SevenNet-0 (machine-learned potential) gives a Ni dopant on a Mn site in SrMnCoAs2 in I-4m2 (1 out of 5) a substitution energy of -0.23 eV. SevenNet-l3i5+D3(BJ) (machine-learned potential) gives an I dopant on a Se site in InGa3SeS3 in P3m1 (1 out of 4) a substitution energy of 0.29 eV. DFT (PBE) predicts that a P dopant on a S site in Hg2STe in P-4m2 (-0.5% (001) epitaxial strain, dopant fraction 1/8) has a substitution energy of 0.89 eV. PET-MAD-S 1.6 (machine-learned potential) predicts that a Cd dopant on an Al site (next to 9 Al and 5 Ru) in Ru2Al3 in I4/mmm (1 out of 27) has a substitution energy of 2.54 eV. DFT (PBE) predicts that a Ti dopant on a Zr site in Hf2ZrC3 in P-3m1 (1 out of 4) has a substitution energy of 0.48 eV. revPBE predicts that an As dopant on a S site (site 1 of 3) in ZnS in R3m (1 out of 12) (remark: doubtful: it includes the strain energy of another functional's geometry) has a substitution energy of 2.30 eV. SevenNet-l3i5 (machine-learned potential) predicts that a substitutional Cd atom in A7 Sb (1 out of 32) has a substitution energy of 0.08 eV. r2SCAN meta-GGA gives a Br dopant on a Te site in Cd3Se2Te in P-3m1 (1 out of 4) a substitution energy of -1.46 eV. MACE-MPA-0 (machine-learned potential) predicts that a P dopant on a Se site (site 2 of 4) in Hf3ZrSe8 in P2/m (1 out of 16) (remark: doubtful: it includes the strain energy of another functional's geometry) has a substitution energy of 1.76 eV. DFT (PBE) gives a Pd dopant on a Pt site (next to 5 In and 3 Mg) in MgPt2In3 in R3m (1 out of 8) (remark: doubtful) a substitution energy of 0.38 eV. DFT-LDA gives a Sb dopant on a Se site in MoSeTe in P-3m1 (1 out of 8) (remark: doubtful: it includes the strain energy of another functional's geometry) a substitution energy of 1.62 eV. DFT (PBEsol) gives a B dopant on a Si site in Mg2SnSiO6 in R3 (1 out of 4) (remark: doubtful: it includes the strain energy of another functional's geometry) a substitution energy of 4.40 eV. DFT (PBEsol) predicts that a Pb dopant on an In site in Sc2InAl2N5 in R3m (1 out of 4) has a substitution energy of 2.66 eV. DFT (PBE) predicts that a N dopant on an O site in rutile-type RuO2 (1 out of 16) (remark: doubtful: it includes the strain energy of another functional's geometry) has a substitution energy of 2.27 eV. r2SCAN meta-GGA gives a S dopant on a N site (next to 3 In and 3 Sc) in Sc2In2GaN5 in R3m (1 out of 20) a substitution energy of 1.85 eV. DFT (PBE) gives an O dopant on a N site in ScGaN2 in R-3m (1 out of 14) a substitution energy of -2.11 eV.